First-principles data

Compound & Symmetry & Functional & Volume [Å³/atom] \\
\hline
Zr4Mo4SiGe3 & Pm & MACE-MPA-0 (machine-learned potential) & 17.4 \\
Bi$_2$OS$_2$ & C2/m & PBEsol & 22.6 \\
MgBe2Te3 & Cc & r²SCAN+D3(BJ) & 25.5 \\
CuNi$_2$TeS$_5$ & Cm & rVV10 & 17.6 \\